CaCoCuSi2 in I-4m2
functional: GGA-PBEsol
bulk modulus B: 113 GPa

Sr2CoZnO2Se2 in P3m1
functional: MACE-MPA-0 (machine-learned potential)
bulk modulus B: 53 GPa